{"compound": "Ru₆Si", "space_group": "Amm2, No. 38", "method": "r2SCAN meta-GGA", "net moment [μB per atom]": 0.00}
{"compound": "CuMnRh₂O₅", "space_group": "P-6m2, No. 187", "method": "r2SCAN+U", "remark": "the magnetic order is undecided", "net moment [μB per atom]": 0.00}
{"compound": "double perovskite Cs₂BiCuCl₆", "space_group": "Fm-3m, No. 225", "method": "HSEsol", "net moment [μB per atom]": 0.00}
{"compound": "ZrSbAs", "space_group": "P2/m, No. 10", "method": "r2SCAN meta-GGA", "net moment [μB per atom]": 0.00}
{"compound": "Al₃VO₇", "space_group": "R3m, No. 160", "method": "r2SCAN meta-GGA", "net moment [μB per atom]": 0.00}
{"compound": "CuSiF₆·4H₂O", "space_group": "P2₁/c, No. 14", "method": "r2SCAN+U+rVV10", "remark": "the magnetic order is undecided", "net moment [μB per atom]": 0.05}
{"compound": "BaAl₂Ge", "space_group": "Amm2, No. 38", "method": "r2SCAN meta-GGA", "net moment [μB per atom]": 0.00}
{"compound": "BaPd₄Sn₁₂", "space_group": "Im-3, No. 204", "method": "r2SCAN meta-GGA", "net moment [μB per atom]": 0.00}
{"compound": "NaBaB₁₁C", "space_group": "Imm2, No. 44", "method": "r2SCAN+rVV10", "net moment [μB per atom]": 0.00}
{"compound": "LaMgGaTe₄", "space_group": "I222, No. 23", "method": "r2SCAN+rVV10", "net moment [μB per atom]": 0.00}
{"compound": "RaCdO₂", "space_group": "I4/mcm, No. 140", "method": "r2SCAN meta-GGA", "net moment [μB per atom]": 0.00}
{"compound": "La2TiAu4O2", "space_group": "I4/mmm", "method": "r2SCAN+rVV10", "net moment [μB per atom]": 0.00}
{"compound": "Fe₃CoB₃", "space_group": "C2/m, No. 12", "method": "r2SCAN meta-GGA", "net moment [μB per atom]": 1.09}
{"compound": "Cd7Fe23O40", "space_group": "P1", "method": "r2SCAN+U", "net moment [μB per atom]": 0.00}
{"compound": "V₂AsSe", "space_group": "P-6m2, No. 187", "method": "r2SCAN meta-GGA", "net moment [μB per atom]": 0.00}
{"compound": "SrAu₅Al₂As", "space_group": "Pmma, No. 51", "method": "GGA-PBEsol", "net moment [μB per atom]": 0.00}